DFT results

crystal	symmetry	system	functional	remark	suppression of the phonon thermal conductivity at 300 K [%]	added lattice thermal resistivity Δ(1/κ_L) at 300 K [m K/kW]
GaAs	-	point defect Hf_{Ga}, q = +1, n_def = 1 × 10²⁰ cm⁻³, no scattering by free carriers	r2SCAN + T-matrix and Boltzmann transport	this method missed its lab check on dopants that give free carriers; the defect's scattering is probably a little low	48	22
bixbyite In2O3	-	point defect N_{O}, neutral charge state, 1 unpaired electron, defect concentration 1 × 10²⁰ cm⁻³	HSE06 (partly with r2SCAN force constants) + T-matrix and Boltzmann transport	the same calculation in r2SCAN missed its lab check; leaves out scattering by the defect's spin or reorientation	4.9	4.0
4H-SiC	P63mc, #186	point defect Cr_{C}, 4H lattice with 1·10²⁰ cm⁻³ off-site Cr_C(k) centers, similar to vacancy-interstitial complexes, +1 charge state, 3 unpaired electrons each, ignoring phonon scattering by electrons and holes, average over x, y and z	PBEsol (partly with r2SCAN force constants) + T-matrix and Boltzmann transport	the same calculation in r2SCAN missed its lab check on dopants that give free carriers; the defect's scattering is probably a little low; leaves out scattering by the defect's spin or reorientation; from a small supercell, whose images affect the defect strongly	69	5.2
ZnO	-	point defect As_{Zn}, charge state +1, free-carrier scattering neglected, defect concentration 1 × 10²⁰ cm⁻³, directionally averaged	r2SCAN + T-matrix and Boltzmann transport	this method missed its lab check on dopants that give free carriers; the defect's scattering is probably a little low	49	20